DFT results

rhombohedral Mg2ZnAl3 [R-3m] was studied in r2SCAN meta-GGA, where its unscreened plasma energy of free electrons equals 8.56 eV, its least unscreened plasma energy over polarisations equals 7.68 eV, its lowest plasmon equals 13.60 eV, its plasmonic quality −ε1/ε2 at 633 nm equals 1.1, its sunlight absorbed by an opaque piece equals 16 % and its daylight through a 10 nm film equals 12 %. HoCd2 [P6/mmm] was studied in r2SCAN meta-GGA, where its unscreened plasma energy of free electrons equals 5.53 eV, its least unscreened plasma energy over polarisations equals 4.84 eV, its lowest plasmon equals 7.52 eV, its plasmonic quality −ε1/ε2 at 633 nm equals 0.63, its sunlight absorbed by an opaque piece equals 41 % and its daylight through a 10 nm film equals 44 %. tetragonal YPd7Sn2 [I4/mmm] was studied in r2SCAN meta-GGA, where its unscreened plasma energy of free electrons equals 4.44 eV, its least unscreened plasma energy over polarisations equals 4.38 eV, its plasmonic quality −ε1/ε2 at 633 nm equals 0.01, its sunlight absorbed by an opaque piece equals 43 %, its daylight through a 10 nm film equals 22 % and its width of hyperbolic range equals 0.00 eV. Within r2SCAN meta-GGA, monoclinic MgAuZn3 [P21/m] is found to have a unscreened plasma energy of free electrons of 6.04 eV, a least unscreened plasma energy over polarisations of 5.62 eV, a lowest plasmon of 10.99 eV, a plasmonic quality −ε1/ε2 at 633 nm of 0.93, a sunlight absorbed by an opaque piece of 22 % and a daylight through a 10 nm film of 17 %. TiGaAl4 [Cmc21] was studied in r2SCAN meta-GGA, where its unscreened plasma energy of free electrons equals 3.89 eV, its least unscreened plasma energy over polarisations equals 3.40 eV, its lowest plasmon equals 16.20 eV, its plasmonic quality −ε1/ε2 at 633 nm equals 0.06, its sunlight absorbed by an opaque piece equals 33 % and its daylight through a 10 nm film equals 12 %. Sr3Cu4As4 [P-3m1] was studied in r2SCAN meta-GGA, where its unscreened plasma energy of free electrons equals 2.77 eV, its least unscreened plasma energy over polarisations equals 0.50 eV, its lowest plasmon equals 13.77 eV, its sunlight absorbed by an opaque piece equals 61 %, its daylight through a 10 nm film equals 37 % and its width of hyperbolic range equals 0.56 eV. tetragonal BaSr2CaZn [P4/mmm] was studied in r2SCAN meta-GGA, where its unscreened plasma energy of free electrons equals 2.16 eV, its lowest plasmon equals 3.99 eV, its width of clear window above plasmon equals 0.00 eV, its plasmonic quality −ε1/ε2 at 633 nm equals 0.78, its sunlight absorbed by an opaque piece equals 39 % and its daylight through a 10 nm film equals 53 %. Within r2SCAN+rVV10, tetragonal Y4Bi3Te [I4/mmm] is found to have a unscreened plasma energy of free electrons of 3.36 eV, a least unscreened plasma energy over polarisations of 3.25 eV, a lowest plasmon of 0.87 eV, a width of clear window above plasmon of 0.00 eV, a sunlight absorbed by an opaque piece of 61 % and a daylight through a 10 nm film of 36 %.